First-principles data

[r2SCAN] B₄ScTi [P6/mmm], superlattice, 1/1 stacking: energy of formation = -1.02 eV/atom
[MACE-MPA-0 (machine-learned potential)] Cu₂Mo [P6/mmm]: volume = 13.0 Å³/atom
[r2SCAN+rVV10] SnGeO2 [P4mm], -3% biaxial strain in the (001) plane: energy relative to the unstrained cell = 20.89 meV/atom, mean in-plane stress, positive in tension = -7.694 GPa
[PBEsol] HfTiMoPd [F-43m]: lowest optical phonon at the zone centre (negative if imaginary) = 162.3 cm⁻¹, electron-phonon coupling constant λ = 0.111, electrons' mean free path at 300 K = 16.68 nm
[MACE-MPA-0 (machine-learned potential)] AgSbSr₂ [R-3m]: energy of formation = -0.70 eV/atom
[HSE06] HfCu4Zn [F-43m]: energy of formation = -0.13 eV/atom
[HSE06] AgI₆InNaY [R3], (0001) in-plane biaxial strain of -2%: calculated smallest direct gap = 3.339 eV, energy relative to the unstrained cell = 2.200 meV/atom, mean in-plane stress, positive in tension = -0.431 GPa
[r2SCAN] ordered CuS₀.₅Te₀.₅ [I-42d]: density of states within about 0.2 eV of the Fermi level = 0.667 states/eV per atom
[PBEsol] 4H-zinc monosulfide, +2.25% shear, axes [1-100] and [11-20]: calculated smallest direct gap = 2.068 eV; vs measured: unstrained ZnS (4H, P63mc): band gap 3.85 eV
[PET-OMat-S (machine-learned potential)] CoNiPtSc₃ [I4/mmm]: energy of formation = -0.70 eV/atom
[optB88-vdW] ordered SnS₀.₆Te₀.₄ [C2/m]: volume = 29.3 Å³/atom
[r2SCAN+D3(BJ)] Sb₂Se₂Te [R-3m]: lattice constant a = 4.111 Å, lattice constant c = 29.46 Å, density = 6.114 g/cm³, mean distance to the nearest neighbour = 2.874 Å, shortest distance from Te to its first shell of neighbours = 3.139 Å, longest distance from Te to its first shell of neighbours = 3.139 Å; vs measured: a = 4.12, c = 29.5 Å (hexagonal, single crystal, approximate, end of single-phase solid solution range)